DFT results

At the DFT (PBE) level, TiHfCSi [No. 160] shows an average volume per atom of 14.5 Å³ per atom. According to CHGNet 0.3.0 (machine-learned potential), NiCo₂RuSi₈ [No. 65] (5 GPa) (remark: doubtful: it relaxed to a cell whose proportions differ from the given one's by over 8%) has an average volume per atom of 13.2 Å³ per atom.